{"formula": "antifluorite magnesium silicide", "xc": "PBEsol", "remark": "doubtful: the gap is so narrow that the bands may be crossed or inverted", "theoretical electronic band gap [eV]": 0.11, "lab value": "band gap 0.77 eV (antifluorite, 0 K, indirect)"}
{"formula": "Ge2Sb2S5", "case": "sheet", "xc": "HSE06", "theoretical minimum direct band gap [eV]": 0.995}
{"formula": "TiTaVSi6", "sg": "P2, no. 3", "case": "(001) biaxial strain, ε∥ = -3%, ε⊥ = 0", "xc": "PBEsol", "theoretical electronic band gap [eV]": 0.00}
{"formula": "anatase TiO2", "sg": "I41/amd", "case": "+2.4% biaxial strain in the (001) plane, other dimensions held", "xc": "r2SCAN", "electron band mass [m0]": 0.67, "lab value": "unstrained TiO2 (anatase, I41/amd): electron mass 1 m_e (single crystal)"}
{"formula": "Ti2Se3S3", "case": "sheet", "xc": "PBE", "remark": "doubtful", "electron affinity [eV]": 5.15}
{"formula": "CoNi2Si6", "sg": "Immm", "case": "-1.5% biaxial strain in the (001) plane", "xc": "PBEsol", "a-axis lattice constant [Å]": 3.725, "unit cell dimension b [Å]": 5.252, "cell parameter along the c axis [Å]": 11.47, "theoretical density [g/cm^3]": 5.102, "mean nearest-neighbour (NN) spacing [Å]": 2.288, "minimum first-shell distance around Si [Å]": 2.281}
{"formula": "WMoO6", "sg": "P4212, no. 90", "xc": "SevenNet-0 (machine-learned potential)", "remark": "without LO-TO splitting", "highest phonon wavenumber at q = 0 (without LO–TO splitting) [1/cm]": 1035}
{"formula": "CsKBrI", "sg": "P4mm, no. 99", "case": "+1% biaxial strain parallel to (100)", "xc": "HSE06@PBE", "theoretical electronic band gap [eV]": 4.95}